Q: What does r2SCAN give for monoclinic Tl$_2$Ta$_2$(HP$_5$O$_{16}$)(PO$_4$)$_2$ [P2$_1$/m]?
A: The mean Bader charge (Tl) is 0.88 e, the mean Bader charge (Ta) is 3.18 e, the mean Bader charge (H) is 0.70 e, the mean Bader charge (P) is 3.88 e and the mean Bader charge (O) is -1.50 e.

Q: What does r2SCAN give for monoclinic scandium zirconium tin nitride Sc$_4$Zr$_2$Sn$_3$N$_3$ [C2/c]?
A: The mean Bader charge (Sc) is 1.57 e, the mean Bader charge (Zr) is 1.53 e, the mean Bader charge (Sn) is -1.09 e and the mean Bader charge (N) is -2.02 e.

Task: estimate the r2SCAN+rVV10 result for tetragonal barium aluminum telluride BaAl$_2$Te$_4$ [I4/m].
Answer: mean Bader charge (Ba) 1.53 e, mean Bader charge (Al) 2.00 e and mean Bader charge (Te) -1.38 e

Task: estimate the r2SCAN result for Zn2GeO4 [P4122].
Answer: mean Bader charge (Zn) 1.35 e, mean Bader charge (Ge) 2.51 e and mean Bader charge (O) -1.30 e